Calculated properties

PBEsol on r²SCAN geometries run on zirconium(III) nitride in Fm-3m, Cu diffusing by the vacancy mechanism, replacing zirconium, with a zirconium-site vacancy as its partner (remark: the same calculation in r2SCAN missed its lab check) finished: activation energy of diffusion at a fixed vacancy concentration = 2.93 eV
optB88-vdW//rev-vdW-DF2 run on the reaction C2H2* → 2 CH* on Ir(211) (remark: the same calculation in rev-vdW-DF2 missed its lab check) finished: activation energy from the adsorbed reactant = 1.16 eV, saddle-point energy with respect to the gaseous reactant = -2.05 eV